{"compound": "HoPaN2Se", "space_group": "I4mm", "method": "HSE06", "remark": "4f levels left out", "calculated bandgap energy [eV]": 2.6}
{"compound": "NiKAsCl6", "space_group": "P312, #149", "method": "HSE06", "calculated bandgap energy [eV]": 3.8}
{"compound": "C5H6OS2", "space_group": "P21/c, #14", "method": "HSE06", "calculated bandgap energy [eV]": 4.2}
{"compound": "ThHfN2Te", "space_group": "P21/m", "method": "r2SCAN", "calculated bandgap energy [eV]": 1.7}
{"compound": "Tm2Co12P7", "space_group": "P-6", "method": "r2SCAN", "remark": "4f levels left out", "calculated bandgap energy [eV]": 0.0}
{"compound": "Rb2P2S6", "space_group": "Immm, #71", "method": "HSE06", "calculated bandgap energy [eV]": 2.7}
{"compound": "CsPbPSe4", "space_group": "Pnma", "method": "r²SCAN+rVV10", "calculated bandgap energy [eV]": 1.9, "measured": "band gap = 2.08 eV (orthorhombic)"}
{"compound": "Bi2MgCaNa2", "space_group": "Pmc21, #26", "method": "HSE06", "calculated bandgap energy [eV]": 0.6}
{"compound": "PtRh5Mn6", "space_group": "Cmmm, #65", "method": "r2SCAN", "calculated bandgap energy [eV]": 0.0}
{"compound": "KSnVSe4", "space_group": "Pm", "method": "HSE06", "calculated bandgap energy [eV]": 1.2}
{"compound": "Pd3NiRb2F12", "space_group": "C2, #5", "method": "HSE06", "calculated bandgap energy [eV]": 2.5}
{"compound": "RbCsHI3", "space_group": "Cmcm, #63", "method": "r²SCAN+rVV10", "calculated bandgap energy [eV]": 4.0}
{"compound": "ZnAgLi2F8", "space_group": "Cmmm, #65", "method": "HSE06", "calculated bandgap energy [eV]": 0.6}
{"compound": "Mn3Sr5O12F", "space_group": "P63/m, #176", "method": "HSE06", "calculated bandgap energy [eV]": 3.6}
{"compound": "Np3Ba4S10", "space_group": "I4/mmm, #139", "method": "HSE06", "calculated bandgap energy [eV]": 2.4}
{"compound": "Sn2MnZnO6", "space_group": "R3, #146", "method": "HSE06", "calculated bandgap energy [eV]": 2.1}
{"compound": "SiSCl", "space_group": "P-1, #2", "method": "HSE06", "calculated bandgap energy [eV]": 3.4}
{"compound": "Ga3ZnSc3Ge2", "space_group": "P-62m, #189", "method": "r2SCAN", "calculated bandgap energy [eV]": 0.0}
{"compound": "HgPbK2Br6", "space_group": "R3, #146", "method": "HSE06", "calculated bandgap energy [eV]": 2.2}
{"compound": "Bi4Ca3Ba2", "space_group": "P21/c, #14", "method": "r²SCAN+rVV10", "calculated bandgap energy [eV]": 0.4}
{"compound": "Li4TiO4 (lithium orthotitanate)", "space_group": "Cmcm, #63", "method": "HSE06", "calculated bandgap energy [eV]": 6.5}
{"compound": "Al2Ir2Mg", "space_group": "P4/mbm, #127", "method": "r2SCAN", "calculated bandgap energy [eV]": 0.0}
{"compound": "ordered In0.75Al0.25N", "space_group": "Cm, #8", "method": "HSE06", "calculated bandgap energy [eV]": 1.4}
{"compound": "Ga27As25N2", "space_group": "P1", "method": "HSE06", "calculated bandgap energy [eV]": 0.8}